Computed values

crystal, space group, case, experimental value, method, calculated bandgap [eV]
Cs3SeS2, #157, -, -, HSE06, 2.26
LiBa2PtO6, Fm-3m, -, -, r2SCAN, 0.09
cuprite-type Ag2O, -, -, band gap = 1.2 eV, HSE06, 1.14
UHfTa2C4, #166, no spin, -, r2SCAN, 0.00
HgPtF4, #140, -, -, HSE06, 1.43
RbLiS, #129, -, -, r2SCAN+rVV10, 3.44
TlCdO2Br, P21/m, -, -, r2SCANh, 0.91
ThAsI, #166, -, -, HSE06, 1.83
LaAcCl6, P-3, -, -, HSE06, 5.98
MgTe, Fm-3m, -, MgTe (phase not stated): band gap = 3.5 eV (approximate value), HSE06, 1.08
AgInTe2, #115, -, "AgInTe2 (I-42d): band gap = 0.99 eV (300 K, indirect, absorption)", HSE06, 0.68
YCu2ScTe4, #35, -, -, PBEsol, 0.29
Li2YCuAs2, P3m1, -, -, HSE06, 0.41
Ag2SrGeSe4, #23, -, -, HSE06, 0.79
Re2NiOs, #40, -, -, r2SCAN, 0.00
Cs3NaCl2, #164, -, -, r2SCAN+rVV10, 0.00